DFT results

Mg$_2$ScTaO$_6$ (R3, rhombohedral), $\mathrm{V_{Sc}}^{0}$ center, 40-atom supercell, referenced to the pure elements; HSE06; formation energy E$_f$: 13.89 eV
Ti$_3$Ag$_3$S$_8$ (R$\bar{3}$m, rhombohedral), $\mathrm{Ti_{Ag}}^{0}$ center (4-fold site), 28-atom supercell, referenced to the pure elements; HSE06 (remark: doubtful: it includes the strain energy of another functional's geometry); formation energy E$_f$: -2.69 eV
Mo$_3$S$_5$Te, $\mathrm{V_{Mo}}^{0}$ center (next to 6 S) in a sheet, 27-atom supercell, referenced to the pure elements; PBEsol; formation energy E$_f$: 7.20 eV
CaMg2S3 (Immm), neutral Cu interstitial, 30-atom cell, from the pure elements; PET-OMat-S (machine-learned potential); formation energy E$_f$: 2.12 eV
FrRb$_2$Ag$_3$Sb$_2$ (R$\bar{3}$m, rhombohedral), $\mathrm{Rb_{Ag}}^{0}$ center, 32-atom supercell, referenced to the pure elements; HSE06 (remark: doubtful: it includes the strain energy of another functional's geometry); formation energy E$_f$: 1.17 eV
Sc6BSe5 (C2/m), neutral Se vacancy (site 1 of 3), 36-atom cell, from the pure elements; PET-OMat-S (machine-learned potential); formation energy E$_f$: 3.91 eV
Ti$_9$InAl$_2$ (P4/mmm, tetragonal), $\mathrm{V_{Al}}^{0}$ center, 24-atom supercell, referenced to the pure elements; PET-OMAD-S (machine-learned potential); formation energy E$_f$: 3.18 eV
MgScRh$_4$ (F$\bar{4}$3m, cubic), $\mathrm{V_{Mg}}^{0}$ center, 24-atom supercell, referenced to the pure elements; PET-MAD-S 1.6 (machine-learned potential); formation energy E$_f$: 2.85 eV